Simulation summary

Q: What does r2SCAN+rVV10 give for AuSbS₃ in Pmmm, orthorhombic?
A: The E_form is 0.02 eV/atom.

Task: estimate the r2SCAN+rVV10 result for Y2GaP3 in P3m1.
Answer: E_form -1.39 eV/atom

Q: What does r2SCAN meta-GGA give for Mg₂HfV in I4/mmm, tetragonal?
A: The E_form is 0.09 eV/atom.

Q: What does HSE06 hybrid DFT give for Fe₂(P₂O₇)Cl₂ in C2, monoclinic?
A: The E_form is -1.95 eV/atom.